Simulation summary

CrB-type NbB (space group Cmcm) by DFT (r2SCAN) → heat of formation -0.86 eV per atom
Hf4Ta3Pb2C6 (space group P-3m1) by DFT (r2SCAN) → heat of formation -0.76 eV per atom
MgWN2 (space group P63mc) by DFT (r2SCAN) → heat of formation -0.81 eV per atom
Ba2NiIrO6 (space group P-6m2) by r2SCAN+U → heat of formation -1.98 eV per atom
Ti2Be2C3 (space group R-3m) by DFT (r2SCAN) → heat of formation -0.68 eV per atom
zinc tantalate (space group C2) by DFT (PBEsol) → heat of formation -2.54 eV per atom
CaCdO2 (space group Fd-3m) by hybrid DFT (HSE06) → heat of formation -2.03 eV per atom
CuZn2ScS4 (space group I-42m) by hybrid DFT (HSE06) → heat of formation -1.14 eV per atom